Calculated properties

Ga5P4Sb(010) slab in #8, 3.9 Å film by HSE06 -> surface formation energy 0.55 J/m²